DFT results

compound; space group; case; functional; remark; maximum zone-center phonon frequency (no LO-TO splitting) [cm^-1]
Sr₆Bi₃IBr₂; C2/m, monoclinic; +4.5% biaxial strain in the (001) plane, other dimensions held; MACE-MPA-0 (machine-learned potential); without LO-TO splitting; 111
AgBi3O6; P2/m; -; DFT (r2SCAN); without LO-TO splitting; 576
Zn₅Se₃STe; Cm, monoclinic; +2% biaxial strain in the (001) plane; DFT-PBEsol; without LO-TO splitting; 299
Na₃AsSe₄; I4̄3m, cubic; -; PET-OMAD-S+D3(BJ) (machine-learned potential); without LO-TO splitting; 278
InZn₂; R3̄m, rhombohedral; -; MACE-MPA-0 (machine-learned potential); without LO-TO splitting; 151
ZnAl2Se4; I-42m; -; hybrid DFT (HSE06); without LO-TO splitting; 412
cubic MnZrF₆; -; +0.5% biaxial strain in the (001) plane; DFT (r2SCAN); without LO-TO splitting; 633
Cd3Hg5S6Se2; P3m1; -; Stillinger-Weber (force field); without LO-TO splitting; 370
InAsS; P2₁/m, monoclinic; -; DFT-PBEsol; without LO-TO splitting; 272
SrTiF₅; C2/c, monoclinic; at 4.5 GPa; PET-OMat-S (machine-learned potential); without LO-TO splitting; 593
ZrNbN2; Pmmn; -; PET-MAD-S 1.6 (machine-learned potential); without LO-TO splitting; 520
Sc₂SbAsO₆; R3m, rhombohedral; -0.8% biaxial strain in the (10-10) plane; DFT (r2SCAN); without LO-TO splitting; 766
LaZnSbN; R3m; -; MACE-MPA-0 (machine-learned potential); without LO-TO splitting; 481
Y₂ScGaN₄; Pmmm, orthorhombic; -; DFT (r2SCAN); without LO-TO splitting; 644
Ti4Al3; P6/mmm; +4.5% shear strain between [1-100] and [0001]; HISS; without LO-TO splitting; 508
LiRhS₂; P3̄m1, trigonal; +4.5% shear strain between [0001] and [1-100]; DFT (r2SCAN); without LO-TO splitting; 332